DFT results

crystal & symmetry & system & theory & average displacement of first-nearest-neighbor atoms away from the defect site [Å] & displacement d_max of the most displaced host atom [Å] \\
\hline
ScAlN2 & R3m, rhombohedral & neutral Al vacancy, simulation box of 28 atoms & LDA & 0.393 & 0.464 \\